First-principles data

potassium chloropalladite in P4/mmm; PBEsol; compression modulus 14 GPa
B1 Ga1 P2 in Cm; PET-MAD-S 1.6 (machine-learned potential); compression modulus 115 GPa